VNi2Si2 in #139 by HSE06 hybrid DFT → density of states within about 0.2 eV of the Fermi level 0.247 states/eV per atom, spin polarisation near the Fermi level -33.81 %, elastic constant C11 133.2 GPa, elastic constant C12 212.6 GPa, elastic constant C13 139.7 GPa, elastic constant C33 343.9 GPa
NiSn in P63/mmc, -1.5% uniaxial strain along [0001] by HSE06 hybrid DFT → density of states within about 0.2 eV of the Fermi level 0.377 states/eV per atom, mean Fermi velocity 9.881 10⁵ m/s, energy relative to the unstrained cell 1.967 meV/atom, uniaxial stress, positive in tension -2.295 GPa
CaIr2B2 in Fddd, on the lattice of SrIr2B2 by HSE12s → density of states within about 0.2 eV of the Fermi level 0.109 states/eV per atom
LaScPt2 in Amm2 by HSE06 hybrid DFT → density of states within about 0.2 eV of the Fermi level 0.496 states/eV per atom, mean Fermi velocity 4.736 10⁵ m/s, shear modulus (Hill average) 32.35 GPa, Young's modulus (Hill average) 87.76 GPa, Poisson's ratio (Hill average) 0.356, longitudinal speed of sound in a polycrystal 3.656 km/s
B2 PdCu in #221, at 12 GPa by r2SCAN meta-GGA → density of states within about 0.2 eV of the Fermi level 0.784 states/eV per atom, mean Fermi velocity 3.605 10⁵ m/s
L12 Pt3Ag in #221 by SCAN (remark: doubtful) → density of states within about 0.2 eV of the Fermi level 0.838 states/eV per atom
MgHfZn in #129 by HISS+SOC → density of states within about 0.2 eV of the Fermi level 0.426 states/eV per atom
Hf2FeRh in P4/mmm by PBEsol+SOC → density of states within about 0.2 eV of the Fermi level 0.644 states/eV per atom, largest spin moment on one atom 0.977 μB, largest orbital moment on one atom, in size 0.031 μB
Au3Cu5 in Cmmm, at 12 GPa by r2SCAN+SOC → density of states within about 0.2 eV of the Fermi level 0.267 states/eV per atom
ScCdNi4 in #216 by MS-B86bl → density of states within about 0.2 eV of the Fermi level 0.629 states/eV per atom
Mg4PdSn in #97 by DFT (PBEsol) → density of states within about 0.2 eV of the Fermi level 0.429 states/eV per atom
ScNi4Pb in #65 by BEEF-vdW → density of states within about 0.2 eV of the Fermi level 0.965 states/eV per atom
HfZrNbTe6 in P3m1, -1.6% biaxial strain in the (0001) plane by DFT-LDA → density of states within about 0.2 eV of the Fermi level 0.492 states/eV per atom
argentous fluoride (AgF) in #139, on the lattice of HgF by v2-sregTM → density of states within about 0.2 eV of the Fermi level 0.563 states/eV per atom, mean Fermi velocity 1.242 10⁵ m/s
NbCoPd in #44 by r2SCAN+rVV10 → density of states within about 0.2 eV of the Fermi level 0.621 states/eV per atom, mean Fermi velocity 3.093 10⁵ m/s
MoAl in #51, on the lattice of MoPt by vdW-DF3-opt1 → density of states within about 0.2 eV of the Fermi level 0.575 states/eV per atom, mean Fermi velocity 5.375 10⁵ m/s
MoSi2-type Au2Al in I4/mmm, -1% biaxial strain in the (001) plane by DFT (PBEsol) → density of states within about 0.2 eV of the Fermi level 0.231 states/eV per atom, mean Fermi velocity 11.65 10⁵ m/s, energy relative to the unstrained cell 1.638 meV/atom, mean in-plane stress, positive in tension -1.589 GPa
dimolybdenum nitride (Mo2N) in #58 by DFT (PBEsol) → density of states within about 0.2 eV of the Fermi level 0.603 states/eV per atom, Drude plasma energy (mean over directions) 5.624 eV, resistivity times mean free path, ρλ (mean over directions) 8.204 10⁻¹⁶ Ω m²
YZrCu2Sn2 in #187 by r2SCAN+SOC → density of states within about 0.2 eV of the Fermi level 0.342 states/eV per atom
SrPdRuGe2 in #119 by r2SCAN meta-GGA → density of states within about 0.2 eV of the Fermi level 0.311 states/eV per atom, Drude plasma energy (mean over directions) 3.842 eV, Drude plasma energy (in the basal plane) 3.482 eV, Drude plasma energy (along c) 4.478 eV, resistivity times mean free path, ρλ (mean over directions) 20.91 10⁻¹⁶ Ω m², resistivity times mean free path, ρλ (in the basal plane) 23.23 10⁻¹⁶ Ω m²
Mg2Y in #139 by r2SCAN meta-GGA → density of states within about 0.2 eV of the Fermi level 0.805 states/eV per atom, mean Fermi velocity 4.721 10⁵ m/s, shear modulus (Hill average) 22.26 GPa, Young's modulus (Hill average) 56.67 GPa, elastic constant C11 62.46 GPa, elastic constant C12 21.74 GPa
Co8N in Fm-3m, +1.5% shear strain between [001] and [110] by r2SCAN meta-GGA → density of states within about 0.2 eV of the Fermi level 0.765 states/eV per atom, spin polarisation near the Fermi level -68.10 %, largest spin moment on one atom 2.090 μB, energy relative to the unstrained cell 0.883 meV/atom, shear stress 1.847 GPa
Ti4PtZn in Cmmm, on the lattice of Hf4PtZn by BLYP → density of states within about 0.2 eV of the Fermi level 1.016 states/eV per atom
hexagonal Mn3Ge in P63/mmc, -2.25% uniaxial strain along [0001] by AM05 → density of states within about 0.2 eV of the Fermi level 1.237 states/eV per atom, spin polarisation near the Fermi level -4.34 %, largest spin moment on one atom 2.916 μB [experimental value: unstrained Mn3Ge (hexagonal, P63/mmc): ordered moment = 2 μB (for Mn, neutron diffraction)]